crystal & case & theory & remark & C_Q(¹⁷O) [MHz] \\
\hline
a-InGaZnO4 obtained at a quenching rate of 3 K ps⁻¹ & O atom (bonded to 3 In; 3.87 Å from the defect) at interstitial H (charge -1; as H on metal; nearest metals Ga at 1.6 Å, Zn at 1.8 Å, Zn at 2.5 Å, Ga at 2.6 Å and Zn at 2.7 Å) & HSE06 on r²SCAN geometries & such values missed their lab check; a learned potential made the glass; usually not the lowest form at this charge & 4.01 \\